First-principles data

compound; symmetry; case; method; result
C10H2I2O2S2; P21/c; at 4.5 GPa; optB88-vdW; calculated smallest direct gap 0.457 eV
niobium iron cobalt silicide (Nb9Fe2Co2Si); I4/mcm; -; DFT (PBE); net magnetic moment 0.00 μB per atom
BaSr2Ti3O9; P-3m1; +0.8% uniaxial strain along [11-20]; hybrid DFT (HSE06); calculated band gap 3.23 eV
barium gold silicide (BaAu3Si); P4/nmm; -; DFT (r2SCAN); "density of states within about 0.2 eV of the Fermi level 0.476 states/eV per atom; shear modulus (Hill average) 19.24 GPa; Young's modulus (Hill average) 53.11 GPa; elastic constant C11 85.05 GPa; elastic constant C12 58.18 GPa; elastic constant C13 79.88 GPa"